DFT results

1. Cs2BiOF5 [No. 107]: PBEsol (remark: doubtful) directionally averaged hole effective mass (harmonic mean) 3.490 mₑ